HfPtSi2 (Pmn21)
functional: WC
calculated band gap: 0.0 eV

FeTeS (P21/c), (010) surface, 5.9 Å film
functional: DFT-PBE
remark: doubtful
conduction band minimum below the vacuum level: 4.5 eV

Si₃CGe₂ (P3m1, #156), Si-site Ga (Ga_Si) (next to 3 C and 1 Ge), +2.25% biaxial strain in the (0001) plane (indexed on the ordered cell), 8.33% Ga doping
functional: DFT-PBEsol
N(E) within ~0.4 eV of EF: 0.123 states/eV per atom

Zr₂AlN MAX phase, N-site C (C_N), 1 out of 8
functional: AM05
remark: doubtful: it includes the strain energy of another functional's geometry
ΔE_sub: 1.6 eV

SnSi₃O₈ (P2, #3)
functional: MS2
calculated band gap: 4.2 eV

WMoTe₄ (Pmn2₁, #31), 2D sheet, N = 2 layers
functional: PBE+D3(BJ)
N(E) within ~0.2 eV of EF: 0.236 states/eV per atom

Ru3Ir (Pm-3m)
functional: DFT-PBE
remark: doubtful
Hill shear modulus: 221.4 GPa
Hill Young's modulus EH: 540.6 GPa
Voigt-Reuss-Hill Poisson ratio ν_VRH: 0.221
longitudinal wave velocity of the polycrystalline aggregate: 6.477 km s⁻¹
isotropic aggregate VS: 3.878 km s⁻¹
Debye temperature from elastic wave velocities: 530.5 K

rock-salt cadmium(II) selenide, (001) surface, film thickness 17.0 Å
functional: DFT-PBEsol
surface energy γ: 0.3 J m-2

Ni₄GeSi₃ (Pmm2, #25)
functional: DFT (r2SCAN)
cell length a: 3.143 angstrom
lattice constant b: 6.393 angstrom
length of lattice vector c: 4.690 angstrom

Hg₃S₂Se (C2, #5), S-site Bi (Bi_S), 1 out of 8
functional: PBE+D3
remark: doubtful: the moment doesn't fit the electron count, so bands are partly filled on this k-mesh
total spin magnetic moment of the cell: 0.661 Bohr magnetons
largest single-site spin moment (m_max): 0.269 Bohr magnetons

fluorite-type nickel disilicide, neutral Si-on-Ni antisite (Si_Ni), Si-rich environment, 24 atoms per supercell
functional: MS2
remark: doubtful: it includes the strain energy of another functional's geometry
E_f: 2.5 eV

ScHgGaO4 (R3m)
functional: hybrid DFT (HSE06)
calculated band gap: 2.3 eV

MnFe₂Co₂ (Immm, #71), (001) surface, film thickness 18.4 Å
functional: PET-OMat-S (machine-learned potential)
surface energy γ: 2.6 J m-2

diamond (carbon), (110) surface, film thickness: 20.1 Å, termination: H
functional: DFT-PBEsol
film thickness t between the outermost non-hydrogen atom centers: 18.82 angstrom
closest contact distance among atoms other than hydrogen: 1.517 angstrom

InGaN₂ (R3m, #160), (11-20) surface, film thickness 10.1 Å
functional: HSE06@PBE
conduction band minimum below the vacuum level: 4.5 eV

ZrHfC2 (R-3m), (10-10) surface, 5.7 Å film
functional: DFT (LDA)
remark: doubtful: it includes the strain energy of another functional's geometry
surface energy γ: 4.1 J m-2

RuRh₂CoAl₄ (P4mm, #99)
functional: DFT-PBE
N(E) within ~0.4 eV of EF: 0.340 states/eV per atom

In₂Ga₃P₂As₃ (Imm2, #44), (010) surface, film thickness 4.1 Å
functional: LAK
ionization potential (IP): 5.1 eV

Ge₂STe (Cm, #8), (010) surface, film thickness 8.1 Å
functional: DFT-PBE
ionization potential (IP): 5.0 eV

Hf₂Ta₃ (C2/m, #12)
functional: rev-vdW-DF2
N(E) within ~0.2 eV of EF: 1.374 states/eV per atom

InGaSe2 (P3m1), sheet, 1 layer
functional: PBE+D3(BJ)
cleaving energy: 0.3 J m-2

Al₄GeO₈ (C2/m, #12), (001) surface, film thickness 7.6 Å
functional: DFT-PBE
ionization potential (IP): 6.6 eV

ScCu₂N₂Cl (P-6m2, #187), (11-20) surface, film thickness 9.5 Å
functional: PET-MAD-S 1.6 (machine-learned potential)
surface energy γ: 0.7 J m-2

CdZn₂S₃ (I-4m2, #119), (100) surface, film thickness 5.9 Å
functional: DFT-PBE
mean nearest-neighbour distance: 2.353 angstrom
vertical distance between the film's topmost and bottommost nuclei: 4.313 angstrom
smallest interatomic separation: 2.294 angstrom

PdAu (Pm-3m, #221), (110) surface, film thickness 11.4 Å
functional: DFT-PBE
workfunction: 5.3 eV

trirutile cobalt(II) tantalate, neutral missing O atom (v_O) (site 1 of 2), periodic cell with 36 atoms
functional: DFT (r2SCAN)
total spin magnetic moment of the cell: 10 Bohr magnetons
largest single-site spin moment (m_max): 2.557 Bohr magnetons

RuNiAgAl2 (I4mm), (110) surface, 6.3 Å film
functional: DFT-PBEsol
N(E) within ~0.2 eV of EF: 0.533 states/eV per atom

PtFeCo3Ni3 (P4mm), Cu substituting for Co (next to 4 Co, 4 Fe and 4 Ni), under -1.5% of biaxial strain in the (001) plane, 16.7% Cu
functional: DFT (r2SCAN)
N(E) within ~0.4 eV of EF: 0.793 states/eV per atom
electron spin polarization in an energy window around EF: -60.10 %
total spin magnetic moment of the cell: 19.76 Bohr magnetons
largest single-site spin moment (m_max): 3.008 Bohr magnetons

CdZn2SSe2 (Cm)
functional: DFT-PBE
cell length a: 13.58 angstrom
lattice constant b: 4.067 angstrom
length of lattice vector c: 5.803 angstrom
theoretical density: 4.952 g/cm^3
mean nearest-neighbour distance: 2.441 angstrom
angle β between the conventional lattice vectors a and c: 115.0 °

Hf₂SnS₃Se₃, Se-site P (P_Se) (site 3 of 3) in a sheet, 1 out of 9
functional: SCAN
remark: doubtful
calculated widest DOS gap near the Fermi level EF: 0.488 eV

CdHgSe₂ (P-4m2, #115), neutral Hg-on-Cd antisite (Hg_Cd), periodic cell with 32 atoms
functional: DFT-PBEsol
average outward displacement of the defect's nearest neighbors: 0.025 angstrom
maximum host-atom displacement: 0.025 angstrom

HfNbN₂ (P-3m1, #164), neutral missing Hf atom (v_Hf), 32-site supercell, all Δμ = 0 relative to the elemental phases
functional: MACE-MPA-0 (machine-learned potential)
E_f: 2.9 eV